YPd4 (I4/m, tetragonal) | r2SCAN | minimum Pd–Pd interatomic distance 2.74 angstrom | nearest-neighbour Y–Pd distance 2.89 angstrom
HfZrAs2 (P63mc, hexagonal) | r2SCAN (remark: metallic, and in good metals electrons carry most of the heat) | B/G 1.82 | v_l 5.11 km s⁻¹ | transverse sound velocity 2.88 km s⁻¹ | mean sound speed 3.21 km s⁻¹ | θ_D 351 K | κ_ph,min 0.82 W/(m K)
Bi2AlSe4Br (C2/m) | r2SCAN+rVV10 | calculated lowest direct energy gap with spin–orbit effects 1.39 eV
AgAuZn (Cm, monoclinic) | r2SCAN | orbital-resolved DOS at E_F for Ag 4d (eV⁻¹ per Ag atom) 0.044 | orbital-resolved DOS at E_F for Au 5d (eV⁻¹ per Au atom) 0.071 | orbital-resolved DOS at E_F for Zn 3d (eV⁻¹ per Zn atom) 0.005